formula; case; functional; remark; result
parallel bilayer of MoSe2 with its upper layer shifted 5/12 of the cell's long diagonal from AbA AbA stacking; at +4% biaxial strain, sites lettered from the bottom, anions in capitals, AbA BcB is at 1/3; r2SCAN+rVV10; not checked against measurements; "energy relative to AbA BcB stacking 10.38 meV per unit cell; interlayer spacing between the facing atomic planes 3.249 Å; electrostatic potential step (vacuum above minus below) -39.0 mV"
a parallel bilayer of WSe2 in AbA AbA stacking; at +4% biaxial strain, sites lettered from the bottom, anions in capitals; rev-vdW-DF2; "not checked against measurements; sensitive to the choice of valence shells"; "energy relative to AbA BcB stacking 85.52 meV per unit cell; interlayer spacing between the facing atomic planes 3.793 Å"
bilayer of WSSe (S-W-Se from the bottom) on MoSSe (Se-Mo-S from the bottom) in AbA AbA stacking; bottom-up stacking notation, uppercase anions, strained into a commensurate 1×1 cell; rev-vdW-DF2; "not checked against measurements; sensitive to the choice of valence shells"; "energy relative to AbA BcB stacking 76.13 meV per unit cell; interlayer spacing between the facing atomic planes 3.622 Å"
R-stacked bilayer MoS2 halfway between the AbA BcB and AbA CaC stackings; biaxial strain ε = -1%, site order: bottom to top, uppercase = anion; optB86b-vdW; "not checked against measurements; sensitive to the choice of valence shells"; "energy relative to AbA BcB stacking 14.78 meV per unit cell; interlayer spacing between the facing atomic planes 3.171 Å"
parallel bilayer of H-MoTe2 midway between AbA BcB and AbA CaC stacking; biaxial strain ε = +2%, site order: bottom to top, uppercase = anion; HSE06-D3(BJ) on r2SCAN+rVV10 geometries; "not checked against measurements; sensitive to the layer spacing, which this method didn't relax"; energy relative to AbA BcB stacking 45.27 meV per unit cell